CuB4As3S2 in I-4m2, (001) facet; r²SCAN; E_surf 1.0 J m⁻²
CsZn2P2 in I4/mmm, (211) surface; r²SCAN; electron work function 3.9 eV
lithium bismuth sulfide LiBi3S5 in C2/m; r²SCAN+rVV10; ΔEf -0.6 eV per atom
yttrium bismuth oxide Y2BiO2 in I4/mmm; r²SCAN+rVV10; ΔEf -3.0 eV per atom